DFT results

| crystal | symmetry | system | theory | remark | result | experiment |
|---|---|---|---|---|---|---|
| zinc-blende magnesium selenide | No. 216 | - | GGA-PBEsol | - | VRH Poisson's ratio 0.358; polycrystalline longitudinal elastic wave velocity v_l 4.562 km/s; transverse elastic wave velocity in the polycrystal 2.146 km/s; θ_D^el 242.3 K | - |
| SrAg2PbCl6 | No. 148 | uniaxial ε_[1-100] = +1.5%, ε_⊥ = 0 | GGA-PBEsol | - | lowest zone-center optical phonon frequency (negative if imaginary) 35.44 1/cm | - |
| MgNiO2 | No. 141 | - | OFR2 | not the ground state | largest on-site spin moment 1.616 μ_B | - |
| Ru2CuAl3 | No. 156 | - | PET-MAD-S 1.6 (machine-learned potential) | - | VRH shear modulus G 90.72 GPa; Young's modulus (Voigt–Reuss–Hill average) 228.1 GPa; second-order elastic constant C11 289.6 GPa; second-order elastic constant C12 95.50 GPa; second-order elastic constant C13 81.24 GPa; second-order elastic constant C33 315.2 GPa | - |
| CsI (cesium iodide) | No. 225 | - | r²SCAN | doubtful | overall Grueneisen parameter (T = 300 K) 1.581 | CsI (CsCl type, Pm-3m): Grüneisen parameter 1.94 (286 K, from expansion, bulk modulus and heat capacity, ultrasonic pulse) |
| ordered Ga0.75Al0.25P | No. 115 | (001) in-plane biaxial strain of +0.75% | HSE | - | calculated band gap 2.19 eV | - |
| BaCaZnBi2 | Cmc21 | - | PET-OMAD-S+D3(BJ) (machine-learned potential) | - | formation energy per atom -0.76 eV/atom | - |
| HgP2 | No. 164 | - | rVV10 | - | volume 24.2 Å3/atom | - |
| Fe2BC | Amm2 | - | PBEsol+DMFT | - | calculated band gap 0.00 eV | - |
| BaAg2Se2 | I4/mmm | - | GGA-PBEsol | - | volume 23.8 Å3/atom | - |
| Nb2ZnC | No. 194 | - | PET-OMat-S (machine-learned potential) | without LO-TO splitting | highest phonon wavenumber at q = 0 (without LO–TO splitting) 639 1/cm | - |
| Mg2H2O3 | P-3m1 | -1% uniaxial strain along [11-20] | rVV10 | - | E_strained − E_unstrained 0.578 meV atom⁻¹; tension-positive uniaxial stress -1.851 GPa | - |
| Hf2SnS3Se3 | No. 156 | (0001)-plane biaxial strain: +3%, cell clamped out of plane | r2SCAN+D3(BJ) | - | E_strained − E_unstrained 20.36 meV atom⁻¹; half-trace of the in-plane stress tensor (compression negative) 4.263 GPa | - |
| alpha-PbO2-type germanium dioxide | - | - | r²SCAN | - | total (electronic + ionic) dielectric constant 13.0 | GeO2 (phase not stated): static permittivity 7.44 (in the basal plane, 298 K, infrared) |
| FeB-type MnB | Pnma | -1% biaxial strain in the (100) plane | GGA-PBEsol | - | lowest zone-center optical phonon frequency (negative if imaginary) 239.3 1/cm | - |
| LuScN2 | No. 160 | - | PET-MAD-S 1.6 (machine-learned potential) | without LO-TO splitting | highest phonon wavenumber at q = 0 (without LO–TO splitting) 632 1/cm | - |